Simulation summary

We ran hybrid DFT (HSE06) on the carbon–beryllium complex (C(B)–Be(B)) in cubic B1 N1 (F-43m) (in its lowest form at each charge) (remark: not checked against measurements) and found that its defect relaxation volume for q = 0 is 1.0 Å³, its lowest (most negative or least positive) strain derivative of the formation energy among defect orientations, (001) biaxial tension, q = 0 is -52 meV/%, its largest (most positive or least negative) strain derivative of the formation energy among defect orientations, (001) biaxial tension, q = 0 is -34 meV/%, its dE_f/dε for uniaxial stress ∥ [110] (ε > 0 in tension, q = 0, min. over orientations) is -32 meV/% and its highest slope of formation energy vs. tensile strain among defect orientations, uniaxial stress along [110], charge 0 is -16 meV/%.

When a ZrS2-supported PtSSe layer (Se-Pt-S bottom to top) under the AbC AcB → AbC BaC sliding transition (sites lettered from the bottom, anions in capitals, strained to a common lattice) is calculated with DFT-LDA (remark: not checked against measurements), the peak shear stress τ_max, sliding from the AbC AcB stacking is 481 MPa.

We ran r2SCAN+rVV10 on the reaction LaCl3* + PMe3(g) → LaCl3(PMe3)* at a top La atom (originally bonded to 6 O) on clean hexagonal La2O3(0001) surface (1.20 nm² cell) (remark: not checked against measurements; a state may be metastable) and found that its energy of reaction for ligand uptake is -0.46 eV.

When an O atom (neighbours Zn at 1.95 Å (which has 4 O), Zn at 2.03 Å (5 O), Zn at 2.11 Å (4 O), In at 2.19 Å (5 O); 1.75 Å from the defect) at an O vacancy (charge +2; the missing O was bonded to 1 In and 2 Zn; nearest metals Zn at 2.2 Å, In at 2.2 Å, Zn at 2.2 Å, Zn at 2.5 Å and Zn at 2.8 Å) in indium zinc oxide (amorphous, 1 In per 3 Zn) (1 eV broadening, energy scale calibrated to ZnO's measured peak) is calculated with r2SCAN with half a core hole (remark: not checked against measurements; a learned potential made the glass), the O K-edge XANES peak height (absolute cross section, peak 1 of 4) is 0.99 Mb, the maximum cross-section σ_max of O K-edge absorption peak 2 of 4 is 0.98 Mb, the oxygen K-edge X-ray absorption cross section at peak 3 of 4 is 0.69 Mb and the σ_abs at the 4th of 4 O K-edge maxima is 0.50 Mb.

When the reaction N2H4 → NH2* + NH2* (dissociative adsorption) on bare Cu(100) (1.01 nm² cell) is calculated with transition-state theory on RPBE//r2SCAN+rVV10 (remark: r2SCAN+rVV10 missed its lab check on barriers), the log10 r (r in s⁻¹ per free site), from the gas phase at 1 Torr and 200 °C is -3.1, the log10 r (r in s⁻¹ per free site), from the gas phase at 1 Torr and 300 °C is -2.1, the log10 r (r in s⁻¹ per free site), from the gas phase at 1 Torr and 400 °C is -1.4, the log10 of the surface reaction rate constant in s⁻¹, starting from the adsorbed state, at 100 °C is 5.1 and the log10 of the surface reaction rate constant in s⁻¹, starting from the adsorbed state, at 200 °C is 7.0.

When the yttrium–gallium complex (Y(Al)–Ga(Al)) in alpha-Al2O3 (charge +1, spin 1/2, about C1 symmetry, nucleus: O with 3 Al at 1.87 to 2.00 Å, with the most spin) is calculated with hybrid DFT (HSE06), the ¹⁷O A-tensor eigenvalue of smallest magnitude is 63.6 MHz, the ¹⁷O A-tensor eigenvalue of intermediate magnitude is 63.8 MHz, the ¹⁷O principal hyperfine coupling constant (largest in magnitude) is -264 MHz and the core-polarization contribution to the ¹⁷O isotropic hyperfine coupling constant is 92.2 MHz.

We ran HSE06+D3(BJ)//r2SCAN+rVV10 on Cu_6 on clean Ge(100)-p(2×2) with buckled dimers (lowest form found, unreacted with the surface) (remark: the same calculation in r2SCAN+rVV10 missed its lab check; an atom lies within the surface; includes the cost of raising sunken adatoms to the surface; rests on an intact structure that is metastable against reacting with the surface) and found that its energy gain per atom on clustering of isolated adatoms (positive if clustering is favorable) is 0.13 eV.

When an O atom (bonded to 2 In and 1 Zn; 3.94 Å from the defect) at an O vacancy (charge +2; the missing O was bonded to 4 Zn; nearest metals Zn at 2.3 Å, Zn at 2.4 Å, Zn at 2.4 Å, Zn at 3.3 Å and Zn at 3.4 Å) in amorphous InGaZnO4 (a-InGaZnO4) is calculated with DFT (r2SCAN) (remark: not checked against measurements; a learned potential made the glass; without the cell's charged background, about 0.2 eV higher per unit of positive charge; with the core hole its sign may differ), the ΔE_B(O 1s, initial state) with respect to the pristine-film O average is -0.30 eV and the initial-state chemical shift of the O 1s XPS binding energy from the same atom's defect-free value is 0.20 eV.

When Be migration by the vacancy mechanism in Ni3Si (Pm-3m) (on Ni's site, paired with a vacancy of Ni) is calculated with DFT (r2SCAN), the QTAIM (Bader) net atomic charge of Be at the saddle point is 1.53 e, the m_Be at the TS is 0 μB, the relaxation volume ΔV_rel at the transition state is -3.3 Å³, the minimum Be-Ni distance at the transition state is 2.30 Å and the minimum Be-Si distance at the transition state is 2.54 Å.

When gaseous ZnEt2 (name: diethylzinc (DEZ)) is calculated with binary-encounter-Bethe (BEB) theory on G0W0 levels//ωB97X-D3(BJ) (remark: not checked against measurements), the rate coefficient for ionization by electron impact (Maxwell–Boltzmann distribution, k_BT_e = 2 eV) is 4.3e-16 m³/s, the rate coefficient for ionization by electron impact (Maxwell–Boltzmann distribution, k_BT_e = 3 eV) is 3.3e-15 m³/s, the rate coefficient for ionization by electron impact (Maxwell–Boltzmann distribution, k_BT_e = 5 eV) is 2.1e-14 m³/s and the rate coefficient for ionization by electron impact (Maxwell–Boltzmann distribution, k_BT_e = 10 eV) is 1.1e-13 m³/s.

When substitutional carbon on the oxygen site in bixbyite In2O3 (Ia-3) (net spin 1 μB at charge +3 and 0 μB at charge +2) is calculated with HISS (remark: it has rearranged away from the named sites; a lower state was found; one charge is never the lowest (negative U); the host also self-traps holes; such barriers missed their lab check, and real ones can be far lower), the hole capture barrier E_b (classical, CCD, initial charge state q = +2) is 0.38 eV and the non-radiative hole-capture barrier by Marcus theory, starting from charge state +2 is 0.19 eV.

We ran r2SCAN+rVV10 on polar orthorhombic (Pca21) HfO2 with Lu on 6.25% of the cation sites and compensating vacancies on 1.56% of the O sites ((111) film at 0% biaxial strain, one quasi-random Hf30Lu2O63 cell, lowest unconstrained path found for polarization reversal in 32 formula units) and found that its V_TS per cation is 33.77 Å³ and its calculated bandgap energy (at the transition state) is 3.94 eV.

When the surface reaction between Al(CH3)3* and RuF5* giving Al(CH3)3F* and RuF4* on ruthenium (0001) is calculated with r2SCAN+rVV10//rev-vdW-DF2 (remark: the same calculation in rev-vdW-DF2 missed its lab check; a lower path, on which other bonds change too, may exist; the barrier may be far too high, as the top wasn't joined to the reactant; no saddle, as the path falls straight to the products; further bonds break past the saddle), the proposed-path barrier height with the reactants adsorbed far apart as the zero of energy is 0.58 eV.

When the dissociative (e,2e) reaction of gas-phase SbCl2(NiPr2) leading to neutral SbCl2 and structurally rearranged NiPr2⁺ is calculated with PBE0-D3(BJ)//ωB97X-D3(BJ) (remark: not checked against measurements), the thermodynamic energy threshold E_thr at 0 K is 6.95 eV.

When an In atom (bonded to 7 O; 3.62 Å from the defect) at interstitial H (charge +1; as a hydroxyl; nearest metals In at 2.7 Å, Zn at 2.7 Å, In at 2.8 Å, In at 2.9 Å and In at 3.2 Å) in amorphous In-Zn oxide (In:Zn = 5:1) is calculated with DFT (r2SCAN) (remark: not checked against measurements; a learned potential made the glass; includes a lasting rearrangement of the glass; without the cell's charged background, about 0.2 eV higher per unit of positive charge; with the core hole its sign may differ), the ΔE_B(In 1s, initial state) with respect to the pristine-film In average is -0.16 eV and the initial-state chemical shift of the In 1s XPS binding energy from the same atom's defect-free value is 0.02 eV.

When the elementary step SiI3N(C(CH3)(NCH3))(CH3)* → I* + SiI2N(C(CH3)(NCH3))(CH3)* on Ni/Si-terminated NiSi(010), axis setting b < a < c is calculated with rev-vdW-DF2 (remark: not checked against measurements; a lower, chelated state may have been missed), the Δ_rE for separately adsorbed species is -1.63 eV.

We ran DFT (r2SCAN) on vanadium on the silicon site at the undissociated 60° dislocation in cubic Si (Fd-3m) (Burgers vector 1/2⟨110⟩, line along ⟨110⟩, glide plane (111), core structure: glide set, with a 5/7 ring and its core atoms paired along the line, one defect per 15.4 Å of line) (remark: not checked against measurements) and found that its charge transition level ε(0/-1) in the bulk, relative to the VBM is 0.10 eV.

When the gas-phase protolysis Ru(dmpd)2 + N2H4 → Ru(NH2NH)(dmpd) + Hdmpd (Hdmpd: 2,4-dimethyl-1,3-pentadiene, dmpd: 2,4-dimethylpentadienyl) is calculated with PBE0-D3(BJ)//ωB97X-D3(BJ) (remark: the same calculation in ωB97M-V missed its lab check on transition metals' reaction enthalpies), the ΔH_r(T = 298 K) is 117.6 kJ/mol.

We ran DFT-LDA on wz-AlN:Ca,Ti with 8.33% Ca and 8.33% Ti as percentages of all cation sites ((0001) film at +1% biaxial strain, one quasi-random Al40Ca4Ti4N48 cell, lowest unconstrained path found for polarization reversal in 48 formula units) (remark: not checked against measurements) and found that its energy barrier to polarisation reversal, ΔE_b is 69.4 meV per formula unit.

When Cl_O in a-Ga2O3 (charge +1, as a chloride ion, with Cl bonded to Ga at 2.33 Å, Ga at 2.41 Å, Ga at 2.51 Å) is calculated with DFT (r2SCAN) (remark: a learned potential made the glass), the wavenumber of the highest harmonic normal mode of the defect in a frozen host is 326 1/cm and the net atomic charge of that Cl from Bader analysis is -0.64 e.

When the dissociation step *Mo(CO)6 → *Mo(CO)5 + *CO on H/Mo(321) with 10.8 H atoms per nm² already on the surface (1.67 nm² cell) is calculated with harmonic transition-state theory on rev-vdW-DF2 (remark: this method missed its lab check on clean surfaces' barriers; it may split as it lands; the saddle has no imaginary mode on a rigid slab; may be too fast, as any rise to the separated fragments isn't counted), the lg(k_fwd/s⁻¹) at 200 °C is 11.8, the lg(k_fwd/s⁻¹) at 300 °C is 11.9 and the lg(k_fwd/s⁻¹) at 400 °C is 12.0.

We ran r2SCAN with a full core hole on an O atom (neighbours Ga at 1.80 Å (which has 4 O), Ga at 1.90 Å (5 O), Ga at 2.10 Å (5 O)) in indium gallium oxide (amorphous, 1 In per 5 Ga) (defect-free, quenched sample 4, 1 eV broadening, energy scale calibrated to ZnO's measured peak) (remark: such values missed their lab check; a learned potential made the glass) and found that its O K-edge XANES onset energy at σ = 0.25 Mb is 532.32 eV, its centre of gravity of the oxygen K-edge X-ray absorption spectrum over 528–548 eV is 538.79 eV, its energy of the 1st of 2 peaks in the oxygen K-edge X-ray absorption spectrum is 534.2 eV and its energy position of oxygen K-edge XANES peak 2 of 2 is 538.9 eV.

When Mn diffusion along the Σ11 (113)[1-10] symmetric tilt grain boundary in fcc Rh is calculated with DFT (PBEsol) (remark: the same calculation in r2SCAN missed its lab check), the diffusion activation energy along [1-10], including any defect formation is 2.63 eV, the diffusion activation energy along [33-2], including any defect formation is 3.47 eV, the activation energy in the easiest direction minus the bulk value is -1.27 eV and the ΔQ + E_seg for the direction of lowest activation energy, with ΔQ = Q_gb − Q_bulk is -1.32 eV.

When the reaction Al(CH3CH(CH2)CH3)2* + Ni(tmeda)Cl2* → Al(CH3CH(CH2)CH3)2Cl* + Ni(tmeda)Cl* on Al-terminated NiAl(100) (tmeda: tetramethylethylenediamine) is calculated with RPBE//rev-vdW-DF2 (remark: the saddle has no imaginary mode on a rigid slab; the barrier may be far too high, as the path may not begin at the reactant's lowest pose), the ΔE‡ from the separately adsorbed reactants is 0.71 eV.

We ran r2SCAN+rVV10 on a perovskite BaZrO3 supercell of 8 formula units with 1 O replaced by N and another 1 by F (lowest arrangement found, stress-free, space group Pmm2, pseudocubic axes a ≤ b ≤ c) (remark: not checked against measurements; its symmetry isn't settled) and found that its a-axis lattice constant is 4.187 Å, its b lattice parameter is 4.191 Å, its cell parameter along the c axis is 4.227 Å, its V/f.u. is 74.18 Å³ and its average cation–anion–cation bond angle between linked octahedra is 174.8 °.

We ran r2SCAN+rVV10 on HBr adsorbed on α-cristobalite SiO2(101) with 4.9 NH2 per nm² (coverage 0.61 per nm², intact) (remark: the surface is metastable, as it has a lower form; at best metastable, as a reacted form is lower in r2SCAN+rVV10) and found that its net charge of the adsorbed species by Bader partitioning is -0.02 e and its E_vac(after adsorption) − E_vac(before adsorption) is 0.27 eV.

When the ligand transfer F* + HBr → Br* + HF, which hands Br to a top Ca atom (originally bonded to 7 F) on CaF2(111) (1.52 nm² cell) is calculated with RPBE//r2SCAN+rVV10 (remark: r2SCAN+rVV10 missed its lab check on barriers; a barrierless path may exist; a higher saddle may lie on the way; the saddle covers only a later part of the step; the saddle covers only part of the step), the transition-state energy relative to the adsorbed products is 0.27 eV.

We ran LAK ΔSCF on r2SCAN geometries on an O atom (neighbours In at 2.08 Å (which has 5 O), In at 2.18 Å (5 O), In at 2.25 Å (4 O), In at 2.37 Å (5 O); 2.96 Å from the defect) at an O vacancy holding one H (charge +1; as H on metal; the missing O was bonded to 2 In and 1 Ga; nearest metals In at 1.8 Å, In at 2.2 Å, Ga at 2.8 Å, In at 3.2 Å and In at 3.6 Å) in amorphous In-Ga-Zn-O (In:Ga:Zn = 10:1:1) (remark: not checked against measurements; a learned potential made the glass; without the cell's charged background, about 0.2 eV higher per unit of positive charge) and found that its O 1s XPS binding energy shift vs. the mean over O atoms in the defect-free film is 0.20 eV.

We ran hybrid DFT (HSE06) on oxygen vacancy with incorporated fluorine near the interface between amorphous HfO2 and the amorphous InGaZnO4 beneath it (2.0 Å into the amorphous InGaZnO4 from interface 2) (remark: one site in one model; a nearby site is lower; a lower state of another sort isn't counted; a lower structure may be missing; not checked against measurements) and found that its passivation energy with respect to molecular F2 for E_F at midgap of amorphous InGaZnO4 (exothermic < 0) is -2.50 eV and its E_reaction (passivation by HF, −1/2 H2) at E_F = E_midgap of a-InGaZnO4, negative for exothermic is 0.40 eV.

When the cleavage of the Si–H bond in Si(SiH3)3-H (Si cluster model) by aqueous HF2⁻ (6 further explicit waters, etchant at 1 mol/L, associative path) is calculated with ωB97M-V/SMD//B3LYP-D4 (remark: this method missed its lab check; the change with temperature is unreliable), the activation free energy at 80 °C (largest rise from the reactants or any earlier minimum) is 112.8 kJ/mol and the lg(k/s⁻¹) per bond from Eyring theory at 80 °C and c(etchant) = 1 mol/L is -3.8.

We ran optB86b-vdW on r2SCAN geometries on an aluminum interstitial in cubic C1 Hf1 (Fm-3m) (remark: not checked against measurements) and found that its E_sol(Al) vs. bulk Al is 6.32 eV.

When the surface reaction Ir(acac)3(ads) → Ir(acac)2(ads) + acac(ads) on Ir(111) at an initial Si coverage of 7.4 nm⁻² (1.61 nm² cell, acac: acetylacetonate) is calculated with rev-vdW-DF2 (remark: this method missed its lab check on clean surfaces' barriers; DFT didn't follow the whole path), the activation energy from the adsorbed reactant is 1.41 eV and the E_TS relative to the gas-phase reactant is -0.73 eV.